crystal & system & theory & remark & result \\
\hline
O_i defect in amorphous In-Zn oxide, cation ratio In:Zn = 2:1 & at a site where it rests at charge 0 as a peroxide ion, with O bonded to Zn at 2.08 Å, In at 2.18 Å, In at 2.44 Å, and O bonded to In at 2.26 Å, In at 2.27 Å & HSE06 (relaxed in HSE06) & a learned potential made the glass; not checked against measurements, and a related check on crystals missed; one site in one model; includes a lasting rearrangement of the glass & effective Hubbard correlation energy U of the defect -0.76 eV \\
near-interfacial V_Si center in a Si4O5N2-on-Si(001) stack & 5.0 Å into the Si from interface 2, at a site bonded to 4 Si & r2SCAN & one site in one model; a nearby site is lower; a lower state of another sort isn't counted; the same calculation in HSE06 missed its lab check & effective Hubbard correlation energy U of the defect at charge +1 -0.01 eV \\
interstitial O near the interface of amorphous HfO2 on amorphous InGaZnO4 & 1.8 Å into the amorphous HfO2 from interface 1, bonded to 3 Hf at charge +2, bonded to 1 Ga + 2 Hf + 1 In at charge -2 & TASK & one site in one model; the defect moves or rebonds away from this site; its depth differs with its charge; the same calculation in HSE06 missed its lab check & effective Hubbard correlation energy U of the defect at charge -1 -1.67 eV \\
substitutional N on the O site in amorphous In-Zn-O (In:Zn = 1:3) & at an O site originally bonded to Zn at 1.93 Å, Zn at 1.96 Å, In at 2.17 Å, Zn at 2.19 Å & HSE06 (relaxed in HSE06) & a learned potential made the glass; not checked against measurements, and a related check on crystals missed; one site in one model & effective Hubbard correlation energy U of the defect -0.27 eV \\
Si DB backed by three C atoms near the 4H-SiC(0001)/Al2O3 interface & 0.9 Å into the 4H-SiC from interface 1, the Si face, (0001), of 4H-SiC against Al2O3 & HISS & one site in one model; the same calculation in HSE06 failed its lab check & effective Hubbard correlation energy U of the defect at charge 0 1.04 eV \\
O2_i molecule in a-In-Ga-Zn-O at an In:Ga:Zn atomic ratio of 10:1:1 & at a site beside a void where it rests at charge 0 as a triplet O2 molecule, with O bonded to no metal, and O bonded to no metal & HSE06 & a learned potential made the glass; not checked against measurements, and a related check on crystals missed; one site in one model; includes a lasting rearrangement of the glass & effective Hubbard correlation energy U of the defect 0.35 eV \\
Si(110) topped by SiO2 and then HfO2 & Si dangling bond (backed by three Si, a centre of the Pb family) near the interface, 0.9 Å into the Si from interface 1, the upper (110) face of Si against SiO2 & TASK & one site in one model; the same calculation in HSE06 failed its lab check & effective Hubbard correlation energy U of the defect at charge 0 1.06 eV \\
interstitial O in amorphous In-Ga oxide (In:Ga = 1:5) & at a site where it rests at charge 0 as a peroxide ion, with O bonded to Ga at 1.89 Å, In at 2.19 Å, and O bonded to Ga at 1.92 Å, Ga at 1.99 Å & HSE06 (relaxed in HSE06) & a learned potential made the glass; not checked against measurements, and a related check on crystals missed; one site in one model; a lower form of another sort isn't counted & effective Hubbard correlation energy U of the defect -0.93 eV \\
N_O in amorphous In-Ga-Zn-O (In:Ga:Zn = 3:2:1) & at an O site originally bonded to Zn at 2.01 Å, In at 2.04 Å, In at 2.10 Å & HSE06 & a learned potential made the glass; not checked against measurements, and a related check on crystals missed; a single hole may be bound too weakly; one site in one model & effective Hubbard correlation energy U of the defect -0.38 eV \\
an interstitial O2 molecule in amorphous In-Ga-Zn oxide (In:Ga:Zn = 5:1:6) & at a site beside a void where it rests at charge 0 as a triplet O2 molecule, with O bonded to Zn at 2.41 Å, and O bonded to Zn at 2.44 Å, Zn at 2.47 Å & HISS & a learned potential made the glass; not checked against measurements, and a related check on crystals missed; one site in one model & effective Hubbard correlation energy U of the defect 0.78 eV \\
O2_i molecule in a-In-Ga-Zn-O at an In:Ga:Zn atomic ratio of 1:2:1 & at a site beside a void where it rests at charge 0 as a triplet O2 molecule, with O bonded to no metal, and O bonded to Zn at 2.32 Å & HSE06 (relaxed in HSE06) & a learned potential made the glass; not checked against measurements, and a related check on crystals missed; one site in one model & effective Hubbard correlation energy U of the defect 0.44 eV \\
N on O's site in amorphous InGaZnO4 of low density (4.75 g/cm³) & at an O site originally bonded to Zn at 2.06 Å, In at 2.07 Å, In at 2.09 Å & HSE06 (relaxed in HSE06) & a learned potential made the glass; not checked against measurements, and a related check on crystals missed; one site in one model & effective Hubbard correlation energy U of the defect 0.40 eV \\